{"compound": "orthorhombic Pt₃Cu₅", "space_group": "Cmmm, orthorhombic", "system": "Cd incorporated on the Cu sublattice (CdCu) (site 1 of 3), 1 of 20 replaced", "method": "DFT-r2SCAN", "substitution energy [eV]": -0.23}